DFT results

| Formula | Symmetry | Case | Functional | Remark | top zone-centre optical mode [cm^-1] |
|---|---|---|---|---|---|
| In2Al2SbAs3 | #115 | +1.5% uniaxial strain along [001] | LDA | without LO-TO splitting | 357 |